Calculated properties

CoIr3 (Pm-3m) | vdW-DF2 | density of states within about 0.4 eV of the Fermi level: 1.433 states/eV per atom
HfTi3N4 (hafnium titanium nitride) (I4/mmm, No. 139) | OFR2 | density of states within about 0.4 eV of the Fermi level: 0.439 states/eV per atom
intermetallic Ti2Co3Cu3 (Fmmm, No. 69) | hybrid DFT (HSE06) | formation energy: 0.12 eV/atom
ζ′-Au5Sn, (10-10)-oriented surface, film thickness 8.8 Å | DFT (PBEsol) | work function: 4.87 eV
intermetallic BaIr (R-3m, No. 166), (11-20)-oriented surface, film thickness 8.7 Å | DFT (r2SCAN) | magnetic moment: 0.25 μB/atom
intermetallic MnFe2Pt2Ni (P4/mmm, No. 123), (1 1 0)-oriented surface, film thickness 7.6 Å | vdW-DF2 (remark: not the ground state) | magnetic moment: 1.85 μB/atom
CdSeTe4Zn4 (R3m, No. 160), (11-20)-oriented surface, film thickness 8.6 Å | TM | ionization potential: 5.38 eV
CaCo2GeSi (I4mm, No. 107), point defect Zn_Si, 1 of 5 replaced | DFT (r2SCAN) | lattice constant a: 3.920 Å | lattice constant c: 10.09 Å | mean distance from the doped site to its 4 nearest neighbours: 2.379 Å | change in volume per atom: 1.121 %
intermetallic PtCu2 (P-3m1, No. 164), (11-20)-oriented surface, film thickness 5.3 Å | r2SCAN+SOC | density of states within about 0.2 eV of the Fermi level: 0.439 states/eV per atom
Sc2Si3 (Fdd2), (100) surface, 9.0 Å film | DFT (PBEsol) | work function: 3.60 eV
I3SbZn3 (Pm, No. 6), neutral point defect V_I (site 3 of 3), 28-atom simulation cell, with respect to the elemental phases | PET-OMat-S (machine-learned potential) | formation energy: 2.23 eV
GePt4Si3Ti4 (I-42m, No. 121), point defect Pb_Si (site 2 of 2), 1 of 6 replaced | PBEsol+DMFT | largest lasting moment of a d shell in the paramagnet: 0.055 μB | largest instantaneous moment of a d shell: 1.585 μB
intermetallic Nb3Al2 (P4/mbm, No. 127), (1 0 0)-oriented surface, film thickness 10.4 Å | r2SCAN+SOC (remark: doubtful: it includes the strain energy of another functional's geometry) | surface energy: 2.64 J/m2
intermetallic LaScGa2 (Fm-3m, No. 225), (1 1 0)-oriented surface, film thickness 7.5 Å | DFT (PBEsol) | work function: 3.51 eV
intermetallic NbPdCu4 (F-43m, No. 216), neutral point defect V_Nb, 24-atom simulation cell, with respect to the elemental phases | PET-MAD-S 1.6 (machine-learned potential) | formation energy: 2.65 eV
Ta5Rh4Pt (P4/mmm), (101) surface, 11.2 Å film | BEEF-vdW | density of states within about 0.2 eV of the Fermi level: 0.813 states/eV per atom
CdSSeZn (R3m, No. 160), neutral point defect V_S (site 3 of 4), 48-atom simulation cell, with respect to the elemental phases | DFT (LDA) (remark: doubtful: it includes the strain energy of another functional's geometry) | formation energy: 2.96 eV
SrCa2Au (Pnma), (010) surface, 14.9 Å film | hybrid DFT (HSE06) | density of states within about 0.2 eV of the Fermi level: 0.665 states/eV per atom
intermetallic LaAg2Zn (R-3m, No. 166), (11-20)-oriented surface, film thickness 9.1 Å | DFT (PBEsol) | work function: 3.74 eV
C3NSe4Y8 (R-3m, No. 166) | PET-MAD-S 1.6 (machine-learned potential) | elastic constant C44: 82.02 GPa | Poisson's ratio (Hill average): 0.188
intermetallic Pd7Ag5 (Pmm2, No. 25) | DFT (r2SCAN) | lattice constant a: 2.815 Å | lattice constant b: 8.410 Å | lattice constant c: 8.007 Å
intermetallic ScNi5Al4 (P4/mmm, No. 123), (1 1 0)-oriented surface, film thickness 6.1 Å | DFT (LDA) | density of states within about 0.2 eV of the Fermi level: 0.609 states/eV per atom
intermetallic MgNbPd6 (P4/mmm, No. 123), neutral point defect Mg_Nb, 32-atom simulation cell, with respect to the elemental phases | DFT (PBEsol) | formation energy: 0.50 eV
GaKPo2 (I4/mcm, No. 140), (1 0 1)-oriented surface, film thickness 8.2 Å | DFT (PBEsol) | calculated band gap: 0.98 eV
intermetallic Mg8Ag8Zn15Ga (I-4m2, No. 119) | DFT (r2SCAN) | density of states within about 0.4 eV of the Fermi level: 0.262 states/eV per atom
MgScRh4 (F-43m) | WC | density of states within about 0.4 eV of the Fermi level: 0.862 states/eV per atom
YCu2Zn (Pnma), neutral Y-on-Cu antisite (9-fold site), 32-atom cell, from the pure elements | DFT (PBEsol) | formation energy: 1.68 eV
cubic O2Zn, point defect Cu_Zn, 1 of 16 replaced | DFT (r2SCAN) | lattice constant a: 4.870 Å | mean distance from the doped site to its 6 nearest neighbours: 2.088 Å | change in volume per atom: -0.166 %
GeSeTe (P3m1, No. 156), isolated sheet, 4-layer | DFT (LDA) | cleavage energy: 0.33 J/m2
intermetallic TaRh (P4/mmm, No. 123), (1 0 1)-oriented surface, film thickness 13.7 Å | DFT (PBEsol) | density of states within about 0.2 eV of the Fermi level: 0.662 states/eV per atom
Mo2S3Te (Pmm2, No. 25), point defect Bi_Mo (site 4 of 4), 1 of 8 replaced | HLE17 (remark: doubtful) | net spin moment of the cell: 0.036 μB | largest spin moment on one atom: 0.042 μB
CdS2Se2Zn3 (P-4m2, No. 115), point defect Te_S, 1 of 8 replaced | DFT (PBEsol) | substitution energy: 0.95 eV